First-principles data

| compound | space group | case | theory | remark | result |
|---|---|---|---|---|---|
| MoTe2 | - | nanosheet | r2SCAN | - | theoretical energy band gap 1.2 eV |
| Sb2SSeTe | - | nanosheet | PBE+D3(BJ) | - | E_f -0.2 eV per atom |
| CoNi3Si8 | C2/m | - | LDA | - | volume per atom 13 Å^3/atom |
| Sb2Se2Te | - | nanosheet, bilayer, 180° twist, Se on top of Se | PBE+D3(BJ) | - | adhesion energy between the two layers 0.403 J/m² |
| cubic SrZrO3 | - | - | PBEsol | doubtful | orientationally averaged effective hole mass (harmonic average) 1.238 m0 |
| TaTiNb2Re4 | P2/m | 1/1 superlattice | LDA | - | D(E) averaged from about 0.4 eV below to about 0.4 eV above E_F 0.576 states/eV per atom |
| GaSb | - | nanosheet, parallel bilayer, Sb-on-Sb stacking | r2SCAN | - | D(E) averaged from about 0.2 eV below to about 0.2 eV above E_F 0.389 states/eV per atom |
| InScGaAlO6 | R3 | 1/1 superlattice | LDA | - | single-crystal elastic constant C33 322.5 GPa; single-crystal elastic constant C44 89.27 GPa; ω_max(Γ) of the simulation cell 682.4 cm⁻¹; Poisson's ratio (Voigt–Reuss–Hill average) 0.315; polycrystalline longitudinal sound velocity 7.727 km s⁻¹; polycrystalline shear wave velocity 4.017 km s⁻¹ |
| ordered Sr0.5Ca0.5CoO2 | P4/mmm | 2/2 superlattice | BLYP | - | magnetic moment 0.5 Bohr magnetons per atom |
| ordered Mg0.25Zn0.25Cd0.5Te | P-4m2 | 1/1 superlattice | PBEsol | - | E_f -0.5 eV per atom |
| InTe | - | nanosheet, parallel bilayer, Te-on-Te stacking | LDA (VWN) | - | theoretical energy band gap 1.1 eV |
| FeCo2Ni | P3m1 | - | r2SCAN | doubtful: it includes the strain energy of another functional's geometry | E_f 0.0 eV per atom |